Simulation summary

When an O atom (bonded to 2 Ga and 1 Zn; 3.02 Å from the defect) at an O vacancy (charge +2; the missing O was bonded to 3 Ga; nearest metals Ga at 2.5 Å, Ga at 2.7 Å, Ga at 3.3 Å, Zn at 3.3 Å and Zn at 3.4 Å) in amorphous indium gallium zinc oxide with an atomic ratio of In:Ga:Zn = 1:2:1 is calculated with HSE06 on r2SCAN geometries (remark: such values missed their lab check; a learned potential made the glass; includes a lasting rearrangement of the glass), the ¹⁷O quadrupolar coupling constant C_Q is -6.33 MHz. When B on Hf's site in monoclinic HfO2 (space group P21/c) (charge -1, C1 symmetry, local vibrational mode: the 2nd highest of 3) is calculated with r2SCAN meta-GGA, the kinetic energy distribution (KED) fraction for the B atom in the defect is 0.67, the modal KE fraction (O neighbour, 1.38 Å from defect B) is 0.17, the modal KE fraction (O neighbour, 1.40 Å from defect B) is 0.11 and the modal KE fraction (O neighbour, 1.36 Å from defect B) is 0.03. When a Zn atom (bonded to 4 O at 1.91 to 1.99 Å) in a-InGaZnO4 (cooling rate 270 K/ps) (defect-free, quenched sample 2) is calculated with LAK on r2SCAN geometries (remark: such values missed their lab check; a learned potential made the glass), the zinc-67 quadrupolar coupling C_Q is 25.1 MHz. We ran HSE06 + Boltzmann transport with a constant mean free path on the Sr-Au-Al compound SrAu3Al2 (space group Pnma, No. 62) (r2SCAN structure, axes b < c < a) (remark: the same calculation in r2SCAN missed its lab check) and found that its Hall carrier concentration n_H at 295 K (from the magnitude of the mean R_H) is 1.99 ×10²² cm⁻³ and its carrier Hall mobility normalised to a mean free path of 1 nm at 295 K is 1.42 cm2/V·s. When the first transition state in the aqueous cleavage of the Si-Si bond of Si(SiH3)(OH)F-SiH3 (a cluster model of silicon) by OH⁻ (3 further explicit waters, etchant at 1 mol/L, associative path; at this point: Si-O forms and 2 H transfers) is calculated with B3LYP-D4/C-PCM, the Si–Si distance to the leaving group is 2.352 Å, the magnitude of the imaginary wavenumber is 816 cm^-1, the silicon–oxygen separation along the forming bond is 2.654 Å and the forming bond–leaving group bond angle is 77 degrees. We ran r2SCAN+rVV10 on one He atom on free-standing monolayer h-BN with a four-atom hole (one N and its three neighbours) whose 6 rim atoms are replaced by O (at the transition state for passing through) and found that its perpendicular distance to the sheet mid-plane is 0.00 Å, its in-plane offset d_∥ relative to the defect center is 0.00 Å, its partial charge on He (Bader) is -0.01 e, its distance d(He–O) from the guest He to the sheet's closest O is 2.56 Å, its pore expansion ⟨Δr_∥⟩ (mean in-plane displacement of the nearest atoms, positive away from the guest) is 0.00 Å and its largest shift in position of a sheet atom is 0.01 Å. We ran transition-state theory on r2SCAN+rVV10 on the reaction O-H* + Si(nBu)(OH)3 → O-Si(nBu)(OH)2* + H2O (Si(nBu)(OH)3 = butyltrihydroxysilane) on methylated a-SiO2 representing SiOCH, with surface densities of 2.8 nm⁻² for Si-CH3 and 1.4 nm⁻² for OH (1.45 nm² cell, gas at 10 Pa) (remark: this method missed its lab check on sticking probabilities; one patch of a glass that a learned potential made; the slab may have a lower form; with estimated vibrations) and found that its common logarithm of the net per-site reaction rate in s⁻¹ at 150 °C, competition from other reactions ignored is -6.5, its common logarithm of the net per-site reaction rate in s⁻¹ at 250 °C, competition from other reactions ignored is -5.9, its common logarithm of the net per-site reaction rate in s⁻¹ at 350 °C, competition from other reactions ignored is -5.5 and its common logarithm of the net per-site reaction rate in s⁻¹ at 450 °C, competition from other reactions ignored is -5.1. When a Ga atom (neighbours O at 1.82, 1.90, 1.97 and 1.98 Å; H at 1.74 Å; nearest metal Ga at 2.79 Å; 1.74 Å from the defect) at interstitial H (charge -1; as H on metal; nearest metals Ga at 1.7 Å, In at 2.0 Å, Ga at 3.1 Å, Ga at 3.2 Å and Ga at 3.2 Å) in amorphous indium-gallium oxide (1:5 In:Ga) is calculated with HSE06 on r2SCAN geometries (remark: such values missed their lab check; a learned potential made the glass; usually not the lowest form at this charge; includes a lasting rearrangement of the glass), the ⁷¹Ga quadrupole coupling constant (C_Q) is -6.7 MHz and the electric field gradient asymmetry parameter is 0.50. When the breaking of the silicon–hydrogen bond of Si(OSiH3)3-H, a cluster mimicking the native oxide of silicon, by HCl in water (3 further explicit waters, etchant at 1 mol/L, its parts already together, direct path with no adduct) is calculated with B3LYP-D4/C-PCM (remark: this method missed its lab check), the Gibbs energy change at 25 °C on going from the structure at the foot of the ωB97M-V barrier to the one at its top is 143.4 kJ mol⁻¹. We ran DFT-LDA on layered hexagonal (held flat) GaN with Y on 41.7% of the cation sites (stress-free, one quasi-random Ga28Y20N48 cell) (remark: not checked against measurements) and found that its total energy difference with respect to the wurtzite phase is 165.0 meV per formula unit. When SiCl3CH2CHCH2/PtSi(011), Si-terminated, axes b < a < c is calculated with RPBE//rev-vdW-DF2 (remark: the same calculation in rev-vdW-DF2 missed its lab check), the surface binding energy of the adsorbate, E_b (negative if bound) is -0.74 eV and the ΔE_form (ref. CH4(g), SiH4(g), HCl(g), H2(g)) is 0.39 eV. We ran HISS on N_O near the a-SiO2/a-InGaZnO4 interface (model 2) (3.5 Å into the amorphous InGaZnO4 from interface 1) (remark: one site in one model; shallow levels aren't counted) and found that its lowest-formation-energy charge state with the Fermi level at the valence band edge of amorphous InGaZnO4 is 1 e and its charge state of lowest formation energy at the conduction band minimum of amorphous InGaZnO4 is -1 e. When a missing Cu atom in amorphous Cu50Ta50 (mean over sites) is calculated with r2SCAN meta-GGA (remark: not checked against measurements; a learned potential made the glass; only 2 sites gave a value; sites were chosen for an easy hop of the host's atom), the E_form with bulk Cu as the reference is 1.13 eV. When the ligand transfer F* + HCl → Cl* + HF, which hands Cl to a top Hf atom (originally bonded to 6 F) on (100) HfF4 (1.52 nm² cell) is calculated with RPBE//r2SCAN+rVV10 (remark: r2SCAN+rVV10 missed its lab check on barriers), the activation energy from the adsorbed state is 0.36 eV, the TS energy relative to separated reactants is 0.51 eV, the barrier for the reverse step, starting from the adsorbed products is 0.08 eV and the overall barrier including desorption (largest rise from any state to a later one) is 0.51 eV. We ran HSE06 on r2SCAN geometries on an In atom (bonded to 5 O; 2.87 Å from the defect) at an O vacancy holding one H (charge +1; as H on metal; the missing O was bonded to 4 Zn; nearest metals Zn at 2.1 Å, Zn at 2.3 Å, Zn at 2.4 Å, Zn at 2.6 Å and Zn at 3.3 Å) in amorphous indium gallium zinc oxide with an atomic ratio of In:Ga:Zn = 1:1:4 (remark: such values missed their lab check, which had only other elements; a learned potential made the glass; includes a lasting rearrangement of the glass) and found that its quadrupole coupling constant C_Q of ¹¹⁵In is -226 MHz. We ran transition-state theory on r2SCAN on r2SCAN+rVV10 geometries on one H2O molecule in non-crystalline HfSiO4 (remark: not checked against measurements; a learned potential made the glass; for the intact gas, which may also react with the glass; uncertain by an order of magnitude or more; a real film may be far more permeable; in some cells a lower path may be missing, or the barrier is only a lower bound for its path, or the gas only turns or shifts at the saddle, or one of the path's saddles is unconfirmed, so the barrier may be too low) and found that its median log10 gas permeability over 5 cells (mol·m⁻¹·s⁻¹·Pa⁻¹, dilute limit, 200 °C) is -22.6, its median log10 gas permeability over 5 cells (mol·m⁻¹·s⁻¹·Pa⁻¹, dilute limit, 400 °C) is -20.6 and its median log10 gas permeability over 5 cells (mol·m⁻¹·s⁻¹·Pa⁻¹, dilute limit, 900 °C) is -18.4. We ran r2SCAN with HSE06 band edges on Ir replacing Si (IrSi) in zinc blende SiC (with the pure elements as reservoirs) (remark: not checked against measurements) and found that its formation energy with the Fermi level at midgap is 3.83 eV and its equilibrium charge state for a mid-gap Fermi level is 1 e. When Fe-doped polar orthorhombic Hf0.5Zr0.5O2 (Pca2₁) with Fe on 6.25% of cation sites and charge-compensating vacancies on 1.56% of O sites (stress-free, one quasi-random Hf15Zr15Fe2O63 cell, uniform polarization reversal with oxygen crossing the cation planes, through Pbcm) is calculated with r2SCAN+rVV10, the volume per cation site at the transition state is 32.69 Å³ and the theoretical band gap E_g (at the transition state) is 1.8 eV. We ran ωB97M-V//ωB97X-D3(BJ) on the dissociative attachment process e + GeOF2 → O⁻ + GeF2 in the gas phase (remark: not checked against measurements; unsure, as CCSD(T) disagrees) and found that its thermochemical threshold at 0 K is 1.26 eV. We ran r2SCAN meta-GGA on a Ga atom (neighbours O at 1.83, 1.88, 1.91, 1.92 and 2.09 Å; nearest metal Ga at 2.80 Å; 4.61 Å from the defect) at an O vacancy (charge +1; the missing O was bonded to 3 Ga; nearest metals Ga at 1.9 Å, Ga at 2.3 Å, Ga at 2.5 Å, Ga at 2.7 Å and Ga at 2.9 Å) in amorphous Ga2O3 (a-Ga2O3) (remark: not checked against measurements; a learned potential made the glass; the structure isn't a minimum in HSE06; this method's Ga and In couplings were 30 to 70% too small in two measured radicals; the isotropic part lacks core polarization; this form is never the stable one in HSE06) and found that its ⁶⁹Ga isotropic HFC constant is 125 MHz, its ⁶⁹Ga hyperfine tensor eigenvalue closest to zero is 121 MHz, its ⁶⁹Ga HFC tensor principal value of intermediate magnitude is 121 MHz and its ⁶⁹Ga hyperfine tensor eigenvalue of greatest magnitude is 134 MHz. We ran transition-state theory on r2SCAN+rVV10 with RPBE's prefactor on a single Ru adatom on the Co_0.75In_0.25 top layer of Co(0001) (remark: not checked against measurements; the adatom is metastable, as it's lower once it enters or rearranges the surface; the added element's arrangement is assumed; the prefactor is assumed, and may be tenfold off) and found that its rate per path of the adatom exchange mechanism with a surface-layer atom at 25 °C is 4.7e-15 s⁻¹, its rate per path of the adatom exchange mechanism with a surface-layer atom at 100 °C is 1.1e-09 s⁻¹, its rate per path of the adatom exchange mechanism with a surface-layer atom at 250 °C is 0.0015 s⁻¹ and its rate per path of the adatom exchange mechanism with a surface-layer atom at 400 °C is 3.7 s⁻¹. We ran r2SCAN-D4//ωB97X-D3(BJ) on the gas-phase dissociative electron attachment e⁻ + SnMe(OH) → SnMe + OH⁻ (remark: not checked against measurements) and found that its thermochemical threshold at 0 K is 2.27 eV. When gaseous FeCpMe(CO) (name: carbonyl(cyclopentadienyl)(methyl)iron) is calculated with ωB97M-V without VV10//ωB97X-D3(BJ), the dipole moment is 1.39 D. We ran PBEsol on rescaled r2SCAN geometries on a neutral N vacancy in Ta2N (space group P-31m) (the lowest of the inequivalent N sites, removed N referred to the pure element) (remark: not checked against measurements) and found that its E_f is 3.5 eV. When the transition state for gas-phase oxidative addition of Si2H6 to Co(CO)2(NO) to give Co(SiH3)2(CO)2(NO) (singlet path, step 2 of 2) is calculated with ωB97X-D3(BJ) (remark: spin-contaminated), the scissile Si–Si bond distance is 3.67 Å, the MBO of the breaking Si–Si bond is 0.00, the Co-Si distance, shorter of the reaction's new bonds is 2.27 Å, the Mayer bond order of the shorter Co-Si bond formed in the reaction is 0.71, the cobalt–silicon distance of the longer bond formed during the reaction is 2.31 Å and the bond order from Mayer analysis of the longer Co–Si bond formed on going from reactants to products is 0.69. We ran optB88-vdW//rev-vdW-DF2 on Mo(CO)3(ads) → Mo(CO)2(ads) + CO(ads) on Mo3Si(110) with Si termination (remark: this method puts whole depositions too far uphill) and found that its ΔE_r (each adsorbed species calculated separately) is 0.25 eV. When benzoic acid adsorbed on clean Ru(0001) surface (1.01 nm² cell) is calculated with r2SCAN+rVV10, the non-dissociative adsorption energy (negative if bound) is -3.45 eV. When the gas-phase oxidative addition Ru(PhEt) + CH3CH2I → Ru(C2H5)(PhEt)I (PhEt: ethylbenzene) is calculated with ωB97X-V, the first reactant's Hirshfeld charge on ruthenium is 0.20 e. When the gas-phase dissociative ionization e⁻ + SiF4(NMe3) → SiF3(NMe3)⁺ + F + 2 e⁻ is calculated with r2SCAN-D4//ωB97X-D3(BJ) (remark: not checked against measurements), the thermochemical threshold at 0 K is 11.63 eV. When W substituting for one Si atom at a depth of 3.3 Å in Ni/Si-terminated NiSi(010) (axes b < a < c) is calculated with r2SCAN+rVV10 on rescaled rev-vdW-DF2 geometries (remark: the same calculation in rev-vdW-DF2 missed its lab check on pure metals), the substitution energy of W for Si relative to bulk W and bulk Si is 2.61 eV and the segregation energy relative to the equivalent site 5.0 Å below the surface (negative if this site is favored) is -0.81 eV. We ran RPA@PBEsol on r2SCAN+rVV10 geometries on a parallel bilayer of H-WTe2 on H-MoTe2 midway between AbA BcB and AbA CaC stacking (sites lettered from the bottom, anions in capitals, strained to a common lattice) (remark: not checked against measurements; sensitive to the layer spacing, which this method didn't relax) and found that its relative stacking energy (AbA BcB set to zero) is 18.63 meV per unit cell. When gaseous IrBr4⁻ (triplet, anion of: iridium tetrabromide) is calculated with ωB97X-D3(BJ), the Hirshfeld charge q(Ir) is 0.12 e, the Hirshfeld charge per Br atom is -0.28 e, the Hirshfeld spin population on the Ir atom is 1.49 and the Hirshfeld spin density on each bromine atom is 0.13.